First-principles data

[Co(H2O)6]²⁺ + C6H8N3O2⁻ = [Co(C6H8N3O2)(H2O)3]⁺ + 3 H2O (aqueous), ligand, in any protonation state: L-histidinate by r2SCAN-D4/SMD//B3LYP-D4 with no outer waters (remark: the same calculation in ωB97M-V/SMD missed its lab check; the method's mean absolute error on like measurements is 10.1 log units) → log₁₀ K_bind (25 °C) 19.8
Langmuir–Hinshelwood step CH3CH2OH* + O* → CH3CH2O* + OH* on the (0001) surface of Ru precovered with 9.8 O per nm², cell cross-section 1.02 nm^2 by harmonic transition-state theory on r2SCAN+rVV10//rev-vdW-DF2 (remark: the same calculation in rev-vdW-DF2 missed its lab check on clean surfaces' barriers) → log10 k_b (s⁻¹ per site, unit coverages) at 300 °C 11.7
isolated H atom on unsupported monolayer MoS2 (1H phase) with one upper-surface S vacancy, where it lands from below by RPBE-D3(0) on r2SCAN+rVV10 geometries → total m_spin 1 Bohr magnetons
surface reaction AlH(CH3)2* → Al(CH3)2* + H* on aluminum-terminated Al3Ti(110) precovered with 3.6 N(CH3)2/nm², cell cross-section 1.4 nm^2 by r2SCAN+rVV10//rev-vdW-DF2 (remark: the same calculation in rev-vdW-DF2 missed its lab check on clean surfaces' barriers; the layer rearranges into a higher form than its reference, and a lower one may exist; an adsorbed state may be short-lived; it may split as it lands; only an estimate, as no saddle converged; the top lies below the separated reactants or products) → barrier height from the adsorbed reactant to the transition state -0.02 eV
individual tin atom on otherwise adsorbate-free NiSi(010) (Pnma indexing, smallest lattice constant b) by transition-state theory on rev-vdW-DF2 with r2SCAN+rVV10's prefactor (remark: the same calculation in r2SCAN+rVV10 missed its lab check on barriers; probably depends on the cell's size; the thin slab distorts; the surface is metastable, as it has a lower form) → rate constant k_hop(25 °C) per path, easiest direction 86 s⁻¹, rate constant k_hop(100 °C) per path, easiest direction 11000 s⁻¹, rate constant k_hop(250 °C) per path, easiest direction 2.7e+06 s⁻¹, rate constant k_hop(400 °C) per path, easiest direction 5.8e+07 s⁻¹
sapphire (Al2O3), Si–Ge defect pair (Si(Al)–Ge(Al)), charge +1, spin 1/2, about C1 symmetry, nucleus: Ge with 5 O at 1.87 to 2.14 Å, part of the defect and with the most spin by DFT-HSE06 (remark: this charge is never the stable one) → nuclear quadrupole coupling constant C_Q of ⁷³Ge -19.0 MHz, asymmetry parameter η 0.61, atomic spin population (Voronoi partitioning) 0.400 electrons, N_s↑ − N_s↓ in the atom's PAW sphere 0.412 electrons, site-projected net spin of p character (PAW sphere) 0.016 electrons
CH3NH adsorbed on the (110) facet of tetragonal-phase MoSi2 terminated by molybdenum and silicon by optB88-vdW//rev-vdW-DF2 (remark: the same calculation in rev-vdW-DF2 missed its lab check) → E_f [CH4(g)/NH3(g)/H2(g) reference] 0.00 eV
formation of C* and H* from surface-bound CH on the (111) facet of Ir with preadsorbed N at an areal density of 3.9 nm⁻², cell cross-section 1.03 nm^2 by rev-vdW-DF2 → C-H bond length in the transition state (breaking bond) 1.60 Å, ν‡ (magnitude of the imaginary frequency, fixed slab) 868 cm-1, Bader charge on the adsorbate in the transition state (net) -0.35 e, change in forward activation energy on including zero-point energy -0.13 eV
HCOOH* → COOH* + H* on Rh(211) at a MeCp precoverage of 1.7 nm⁻², cell cross-section 1.78 nm^2 by harmonic transition-state theory on r2SCAN+rVV10//rev-vdW-DF2 (remark: the same calculation in rev-vdW-DF2 missed its lab check on clean surfaces' barriers; the layer has a lower arrangement that the search missed; no saddle, as the path falls straight to the products; the slab's lower magnetic state isn't used) → 200 °C forward rate constant, log10(k/s⁻¹) 13.0, 300 °C forward rate constant, log10(k/s⁻¹) 13.1, 400 °C forward rate constant, log10(k/s⁻¹) 13.1, log10 k_b (s⁻¹ per site, unit coverages) at 300 °C 5.2
CF3C(O)CC(CF3)O* → CF2C(O)CC(CF3)O* + F* step on the (101) face of Al/Cu-terminated θ-CuAl2 by r2SCAN+rVV10//rev-vdW-DF2 (remark: not checked against measurements) → surface reaction energy ΔE, each adsorbate in its own cell -1.33 eV
NiAl (Pm-3m), randomly placed Zn atoms on Al sites, 25.0 per 100 lattice sites, or 50% of the Al sites, atoms at rest, averaged over directions by r2SCAN + Kubo-Greenwood on PBEsol geometries → ρ_res 5.6 micro-ohm cm, specific residual resistivity of the defects ρ_0/c 0.22 μΩ cm per % of sites
N diffusion into the Co/Si-terminated CoSi(100) surface, N overlayer of areal density 5.1 nm⁻² (4 atoms per cell), most weakly held atom penetrating from its optimal site on the surface to its optimal site no more than 2.15 Å beneath it, remainder left adsorbed by BEEF-vdW on rescaled rev-vdW-DF2 geometries (remark: not checked against measurements; metastable, as a structure with two adatoms bonded lies lower; the saddle leads to a state with a displaced host atom) → overall energy barrier without zero-point correction 0.84 eV